Computed values

We ran r2SCAN on a freestanding 1.18-nm-thick (111)-oriented thin film of molybdenum (Mo) (Im-3m) (13-atomic-layer slab, ordered F adsorption on the top side at a coverage of 5.8 × 10¹⁴ atoms/cm²) (remark: this method missed its lab check on elements' work functions) and found that its (Φ_top + Φ_bottom)/2 is 4.30 eV.